Task: estimate the r²SCAN result for LiEuAlF₆ (space group P3̄1c).
Answer: V/N 12.8 Å^3/atom

Q: What does GGA-PBEsol give for MnPt(CN)₂ (space group R3̄m)?
A: The calculated bandgap is 0.00 eV.

Task: estimate the GGA-PBE result for Mn₄B₃ (space group C2/c).
Answer: calculated bandgap 0.00 eV

Task: estimate the r²SCAN+rVV10 result for rhenium(IV) chloride (space group P2/m).
Answer: max. atomic moment 1.59 μB, saturation magnetization 0.00 T and lowest energy among non-FM spin configurations, referenced to FM -47.9 meV per magnetic atom